DFT results

Crystal  Symmetry  Case  Theory  Remark  Result
CH₃CH(CH₃)OH* → CH₃CH(CH₃)O* + H* on Ru(0001) precovered with 9.8 O/nm²  -  slab cell with a surface area of 1.02 nm²  harmonic transition-state theory on optB88-vdW//rev-vdW-DF2  the same calculation in rev-vdW-DF2 missed its lab check on clean surfaces' barriers; may be too fast, as any rise to the separated fragments isn't counted  log10 of the forward rate constant in s⁻¹ (200 °C) 0.2; log10 of the forward rate constant in s⁻¹ (300 °C) 2.4; log10 of the forward rate constant in s⁻¹ (400 °C) 3.9
amorphous Ga-Zn oxide (Ga:Zn = 5:1)  -  Ga atom (neighbours O at 1.89, 1.90, 1.97 and 1.99 Å; H at 1.70 Å; nearest metal Zn at 2.76 Å; 1.7 Å from the defect) at an O vacancy with one H 2.4 Å away (charge -1; as H on metal; the missing O was bonded to 3 Ga; the metals nearest to the vacant site are Ga at 1.5 Å, Ga at 1.7 Å, Ga at 2.1 Å, Ga at 3.1 Å and Zn at 3.4 Å)  r²SCAN ΔSCF  not checked against measurements; a learned potential made the glass; metals trap two of the electrons; without the cell's charged background, about 0.2 eV higher per unit of positive charge  core-level Ga 2p binding-energy shift (relative to its element's mean in the defect-free film) -0.26 eV
clean anatase TiO₂(101)  -  surface O atom (bonded to 2 Ti, and to Si of the adsorbate; 0.3 Å above the adsorbate-free surface's top heavy atom) beside reacted SiCl4 (split into Cl3Si (on O and Ti) and Cl (on Ti)), surface coverage 0.86 nm⁻²  HSE06 ΔSCF on r²SCAN+rVV10 geometries  its lab check passed, but had no case like this; other products may be lower  core-level O 1s binding energy (from the vacuum level of the adsorbate-free surface, calibrated to one measured line) 536.95 eV; core-level O 1s binding-energy shift (relative to the substrate's own line) 1.30 eV
amorphous-phase In₂O₃  -  O atom (neighbours In at 2.20 Å (which has 6 O), In at 2.21 Å (6 O), In at 2.23 Å (6 O), In at 2.31 Å (6 O)), defect-free, melt-quenched sample 6, broadened by 1 eV, energy scale aligned to the experimental peak of ZnO  r²SCAN with half a core hole  such values missed their lab check; a learned potential made the glass  onset of the O K-edge absorption (where the cross-section reaches 0.25 Mb) 531.15 eV; centroid of the O K-edge absorption (over 528 to 548 eV) 538.23 eV; peak energy of the O K-edge absorption (1st of 3 peaks) 533.7 eV; peak energy of the O K-edge absorption (2nd of 3 peaks) 538.4 eV; peak energy of the O K-edge absorption (3rd of 3 peaks) 544.2 eV
monoclinic (P21/c) Hf₀.₅Zr₀.₅O₂ where La occupies 6.25% of the cation sites and H occupies 3.12% of the anion sites  -  fully relaxed Hf₁₅Zr₁₅La₂O₆₂H₂ supercell, one special quasi-random structure  r²SCAN  not checked against measurements  mean optical permittivity 4.71
cubic cobalt monosilicide  P2₁3, #198  S in an interstitial position, most stable site, S next to 3 Co and 2 Si, host Si displaced off the lattice sites, S taken from H₂S with release of H₂  r²SCAN  not checked against measurements; the small cell strains the interstitial, raising its energy  solution energy (without zero-point energy) 7.24 eV; solution energy (with zero-point energy) 7.19 eV
zinc-blende boron nitride  -  Mn substitutional on B, μ_tot(q = 0) = 4 μB, μ_tot(q = -1) = 5 μB  HSE06  such energies were too low in their lab check  vertical emission energy if radiative (electron capture at charge 0) 2.33 eV; vertical photoionization energy (electron release from charge -1) 3.47 eV; vertical emission energy if radiative (hole capture at charge -1) 2.32 eV; vertical photoionization energy (hole release from charge 0) 3.46 eV
monolayer of Ga₂Se₂Te adopting the α-In₂Se₃ structure, layer sequence Te–Ga–Se–Ga–Se from top to bottom  -  reversed form (fourfold metal above) on the polar form's lattice, polar form being the one with its fourfold metal below  HSE06 on r²SCAN+rVV10 geometries  not checked against measurements  valence band maximum relative to the vacuum above (at 0.29 of the way from Γ to M) -5.249 eV; conduction band minimum relative to the vacuum above (at 0.92 of the way from Γ to M) -3.243 eV